Simulation summary

| compound | space group | system | theory | result | lab value |
|---|---|---|---|---|---|
| wurtzite cadmium sulphide | - | - | r2SCAN+D4 | computed minimum vertical band gap 1.660 eV | band gap = 2.42 eV (wurtzite, at Γ) |
| iron thallium selenide (Fe3TlSe3) | P63/m | - | PET-OMat-S (machine-learned potential) | bulk elastic modulus 26 GPa | - |
| Ti-Hf compound TiHf | Pmm2 | constrained to the TiNb lattice | DFT-PBEsol | mean NN distance 2.690 Å; average distance from the Hf site to its first coordination shell 2.959 Å | - |
| ZnSnO2 | P4mm | - | HSE06@PBE | computed minimum vertical band gap 2.634 eV | - |
| Bi2TeSe | P3m1 | +2% biaxial strain in the (0001) plane | GLLB-SC | computed minimum vertical band gap 0.232 eV | - |
| α-quartz GeO2 | P3121 | +1.2% biaxial strain in the (0001) plane | DFT (LDA) | relative change in the (0001) interplanar spacing -0.527 % | - |
| indium nitride | - | - | DFT-PBEsol | bulk elastic modulus 136 GPa | bulk modulus = 140 GPa (wurtzite, X-ray) |
| BeCdNF | P3m1 | P = 5 GPa | hybrid DFT (HSE06) | computed band gap E_g 0.00 eV | - |